Calculated properties

formula & space group & case & functional & remark & most positive stable charge [e] & lowest stable defect charge state [e] \\
\hline
wurtzite ZnO & P63mc & interstitial Cu & DD-RSH-CAM & a lower state may be missing; this method missed its lab check & 2 & 0.00 \\
anatase TiO2 & I41/amd & Ba on Ti's site & DD-RSH-CAM & a further charge may be stable & 0.00 & -2 \\